Calculated properties

m-phase HfO2(010) film between TiN(001) contacts, Si on Ti's site (0.5 Å outside the electrode's outer plane; nearest its centre are Si at 0.0 Å, O at 1.7 Å and N at 1.8 Å) in a stack; PBEsol on r2SCAN geometries (remark: atoms' shifts narrowly missed their lab check; one small model of the interface; the stack has a lower, rebuilt form); initial-state Ti 2p binding-energy shift caused by the defect (one atom 2.9 Å from the defect's centre) -0.03 eV; initial-state Ti 2p binding-energy shift caused by the defect (one atom 3.1 Å from the defect's centre) 0.09 eV; initial-state O 1s binding-energy shift caused by the defect (one atom 3.1 Å from the defect's centre) 0.04 eV; initial-state Ti 2p binding-energy shift caused by the defect (one atom 3.2 Å from the defect's centre) 0.06 eV; initial-state Ti 2p binding-energy shift caused by the defect (one atom 3.3 Å from the defect's centre, the lower in value of 2 sorts there) -0.04 eV; initial-state Ti 2p binding-energy shift caused by the defect (mean over 2 atoms 3.3 Å from the defect's centre, the higher in value of 2 sorts there) 0.04 eV
m-Hf0.5Zr0.5O2 (001) slab in vacuum (P21/c, 6 cation layers), Hf and Zr in alternate planes, 2×1 cell, bare, doped with 1 Ti for Hf per 53 Å² cell, dopants in the second cation layer at the face with the lower vacuum level before doping; r2SCAN+rVV10 (remark: not checked against measurements; the k-mesh can miss a band edge); ionisation energy (face with the higher vacuum level before doping) 7.84 eV; ionisation energy (face with the lower vacuum level before doping) 7.36 eV; electron affinity (face with the higher vacuum level before doping) 4.54 eV; electron affinity (face with the lower vacuum level before doping) 4.05 eV; computed band gap (counting any surface states) 3.31 eV
Ni in Fm-3m, kink in the A step (close-packed, with a square microfacet) on the (111) surface, unreconstructed, from the vicinal (9 7 13) surface with kinks 6.1 Å apart and terraces 8.2 Å wide; PBEsol; lowering of the kink energy by relaxation 25 meV; number of missing neighbours per kink (within 2.94 Å, beyond the straight step's) 1
HfZrO4 in Pc, Ga on Hf's site next to Ga on Hf's site, polar orthorhombic phase, Hf and Zr in alternate (001) planes, charge -1, spin 1/2, about C1 symmetry, nucleus: Zr with 7 O at 2.03 to 2.29 Å, 2.19 Å from the atom with the most spin; HSE06 (remark: this charge is never the stable one); net spin on the atom (in its Voronoi cell) -0.009 electrons; net s spin on the atom (in its PAW sphere) -0.001 electrons; net d spin on the atom (in its PAW sphere) -0.007 electrons
hafnium on the silicon site near the interface of o-Hf0.5Zr0.5O2(100) on a-SiO2, 1.2 Å from interface 2 in a-SiO2, coordinated by 4 O; HSE06 (remark: one site in one model; its rebonding leaves an atom further out short of a bond); net spin moment (charge state +1) 1 μB; length of the Hf atom's shortest bond, to O (charge state +1) 1.951 Å; intrinsic atomic orbital (IAO) charge of the Hf atom (charge state +1) 1.62 e; largest Hirshfeld spin of one atom, on O (charge state +1) 0.49 μB
a-InGaZnO4 (6.9 OH/nm²), band of the Ga-O stretch of OH bonded to Ga and Hf (mixed with the Hf-O stretch of OH bonded to Ga and Hf; one mode per cell) at the reacting site after the step O-HfCl3* + H2O → O-HfCl2(OH)* + HCl (earlier: HfCl4 binds at O-H and loses Cl as HCl), computational cell 1.2 nm² in area; PBEsol (remark: not checked against measurements; one small patch, and a learned potential made the glass; other bonds also changed, which the equation doesn't show; the product may have lower forms; less sure, as it couples to atoms that were held); infrared intensity (per cell, field normal to the surface) 0.1 km/mol
gas-phase dissociative electron attachment e⁻ + Nb(NtBu)F → Nb(NtBu)⁻ + F; CCSD(T)//ωB97X-D3(BJ) (remark: not checked against measurements; some of this molecule's thresholds have a large triples correction; spin-contaminated); thermochemical threshold energy at 0 K 4.96 eV
zircon (ZrSiO4), lanthanum–lanthanum defect pair (La_Zr–La_Zr), charge -1, spin 1/2, about Cs symmetry, nucleus: Zr with 8 O at 2.08 to 2.32 Å, 4.53 Å from the atom with the most spin; r2SCAN on HSE06 geometries (remark: the isotropic part is numerically unsure by about 3 MHz; the isotropic part lacks core polarization; in a test radical the isotropic part was over 25% off the all-electron value); isotropic ⁹¹Zr hyperfine coupling a -1.38 MHz
Ni2Al3 in P-3m1, trigonal, yttrium-on-aluminum substitution (Y_Al), lowest-energy inequivalent site, rich limits bounded by the elemental phases or spontaneous vacancy formation, competing compounds not considered; r2SCAN (remark: not checked against measurements); solution energy (Ni-rich, Y from bulk Y) 0.78 eV; solution energy (Al-rich, Y from bulk Y) 1.84 eV
monoclinic zirconia in P21/c, monoclinic, calcium–vacancy defect pair (Ca_Zr–Va_O), charge -1, spin 1/2, on the O site with 3 Zr at a mean 2.09 Å, about C1 symmetry, nucleus: O with 4 Zr at 2.10 to 2.27 Å, 4.97 Å from the atom with the most spin; r2SCAN on HSE06 geometries; quadrupole coupling eQVzz/h of ¹⁷O -0.74 MHz; net spin on the atom (in its Voronoi cell) 0.010 electrons
bare α-Al2O3(0001), band of the Al-O stretch of O bonded to Al and Hf (one mode per cell) at the reacting site after the step HfCl3* → HfCl2* + Cl* (earlier: HfCl4 dissociates at its bond to Cl), 1.4 nm² cell; r2SCAN+rVV10 (remark: other bonds also changed, which the equation doesn't show; the product may have lower forms); mean length of the stretching bonds 1.750 Å; Cartesian force constant between the bond's two atoms (along the bond) 16.3 eV/Å²
interstitial C near the interface of SiO2 on 4H-SiC(11-20), 4.6 Å into the amorphous SiO2 from interface 2, bonded to 1 O + 1 Si at charge +2, bonded to 1 O + 2 Si at charge -2; HISS (remark: one site in one model; includes a wider rearrangement of the stack; its rebonding leaves an atom further out short of a bond; not converged with the cell's size; the same calculation in HSE06 missed its lab check); effective correlation energy U (charge +1) -1.49 eV